Computed values

At the r²SCAN level, Ac4N2Se3 (space group C2/m) shows a maximum zone-centre phonon frequency ω_max of the modelled cell of 532.1 cm^-1.

According to r²SCAN, AcBaO2Br (space group I4mm) has a maximum zone-centre phonon frequency ω_max of the modelled cell of 546.9 cm^-1.

At the MACE-MPA-0 (machine-learned potential) level, TaNi2 (space group Cmmm) shows a maximum zone-centre phonon frequency ω_max of the modelled cell of 223.5 cm^-1.

At the r²SCAN level, Ta4Sr2Ca5BaO18 (space group P-6) shows a maximum zone-centre phonon frequency ω_max of the modelled cell of 807.2 cm^-1.

According to rev-vdW-DF2, GeSnSe2 (space group C2/m) (remark: doubtful: differences from other cells or methods may come from unequal k-meshes, smearings or other settings) has a maximum zone-centre phonon frequency ω_max of the modelled cell of 148.7 cm^-1.

According to WC, PbLi2GeSe2S2 (space group Fmm2) has a maximum zone-centre phonon frequency ω_max of the modelled cell of 377.8 cm^-1 and an enthalpy of mixing ΔH_mix from the I-42m end members Li2PbGeSe4 and Li2PbGeS4 of 1.657 meV per atom.

According to rVV10, GaPGeS (space group P3m1) has a maximum zone-centre phonon frequency ω_max of the modelled cell of 358.6 cm^-1.

According to MACE-MPA-0+D3(BJ) (machine-learned potential), NbTaO2I4 (space group Cm) has a maximum zone-centre phonon frequency ω_max of the modelled cell of 327.0 cm^-1.

According to PBEsol, K2Cs2OAt2 (space group I4/mmm) has a maximum zone-centre phonon frequency ω_max of the modelled cell of 261.4 cm^-1.

According to EAM (force field), Au3Ni (space group C2/m) has a maximum zone-centre phonon frequency ω_max of the modelled cell of 202.8 cm^-1.

According to MACE-MPA-0 (machine-learned potential), MoMg4TeO10 (space group Amm2) has a maximum zone-centre phonon frequency ω_max of the modelled cell of 791.6 cm^-1.

At the MACE-MPA-0+D3(BJ) (machine-learned potential) level, Rb2TaNbS6 (space group Imm2) (remark: doubtful: it relaxed to a cell whose proportions differ from the given one's by over 8%) shows a maximum zone-centre phonon frequency ω_max of the modelled cell of 467.1 cm^-1 and an enthalpy of mixing ΔH_mix from the Amm2 end members RbNbS3 and RbTaS3 of 5.329 meV per atom.

According to r²SCAN, Ca3MgC8 (space group Immm) has a maximum zone-centre phonon frequency ω_max of the modelled cell of 2026 cm^-1.

According to HSE06, InAl3O4 (space group Amm2) has a maximum zone-centre phonon frequency ω_max of the modelled cell of 726.4 cm^-1.

According to r²SCAN, Cs8AsPI2 (space group C2/m) has a maximum zone-centre phonon frequency ω_max of the modelled cell of 175.0 cm^-1 and an enthalpy of mixing ΔH_mix from the R-3m end members Cs4AsI and Cs4PI of 0.161 meV per atom.

According to HSE06, AuCuRb2O4 (space group Amm2) has a maximum zone-centre phonon frequency ω_max of the modelled cell of 663.1 cm^-1 and an enthalpy of mixing ΔH_mix from the Cmcm end members RbCuO2 and RbAuO2 of 11.51 meV per atom.

At the r2SCAN+D3(BJ)-ATM level, Mg3BeTe4 (space group P-43m) shows a maximum zone-centre phonon frequency ω_max of the modelled cell of 399.7 cm^-1.

According to PET-OMat-S (machine-learned potential), Cs2PbClI5 (space group I4mm) has a maximum zone-centre phonon frequency ω_max of the modelled cell of 199.6 cm^-1.

According to PET-OMat-S (machine-learned potential), Li2NaI3Br6 (space group C2/m) has a maximum zone-centre phonon frequency ω_max of the modelled cell of 207.1 cm^-1 and an enthalpy of mixing ΔH_mix from the R-3m end members NaIBr2 and LiIBr2 of 0.217 meV per atom.

According to MACE-MPA-0 (machine-learned potential), BiAlRbH (space group P3m1) has a maximum zone-centre phonon frequency ω_max of the modelled cell of 1464 cm^-1.

According to PBEsol, Ta3Pt (space group Pm-3n) has a maximum zone-centre phonon frequency ω_max of the modelled cell of 233.5 cm^-1, a Poisson's ratio from the Hill-averaged bulk and shear moduli of 0.312, a polycrystalline longitudinal elastic wave velocity vl of 4.593 km s⁻¹, a polycrystalline transverse sound velocity of 2.401 km s⁻¹ and a Debye temperature from elastic constants of 311.4 K.

At the LDA level, CsRbNaP (space group P63mc) shows a maximum zone-centre phonon frequency ω_max of the modelled cell of 180.6 cm^-1 and an enthalpy of mixing ΔH_mix from the P63/mmc end members Rb2NaP and Cs2NaP of 6.996 meV per atom.

According to rVV10, CdAt2 (space group P42/nmc) has a maximum zone-centre phonon frequency ω_max of the modelled cell of 147.2 cm^-1.

At the r²SCAN level, Rb2Sb2STe3 (space group P1) shows a maximum zone-centre phonon frequency ω_max of the modelled cell of 338.7 cm^-1.